Simulation summary

According to LDA, KInS2 in P3m1 has a calculated min. direct gap of 1.493 eV.
At the r2SCAN level, In3Co2Nb3 in P-62m shows a net spin moment of 0.29 μB/atom.